a-InGaZnO4 (low density, 5.24 g/cc), O atom (bonded to 3 Zn at 1.93 to 1.96 Å), defect-free, quenched sample 5
functional: LAK on r2SCAN geometries
remark: such values missed their lab check; a learned potential made the glass
C_Q(¹⁷O): -2.81 MHz

ZrO2:Ga (Pca2₁, 6.25% cation-site substitution, 1.56% of O sites vacant for charge balance), (001) film at +1% biaxial strain, one quasi-random Zr30Ga2O63 cell, single domain, axis 1 the long one and 3 along the polarization as counted from fluorite
functional: PBEsol
remark: not checked against measurements
elastic constant C11: 276 GPa
elastic constant C22: 351 GPa
elastic constant C33: 357 GPa
elastic constant C23: 120 GPa
elastic constant C13: 92 GPa
elastic constant C12: 99 GPa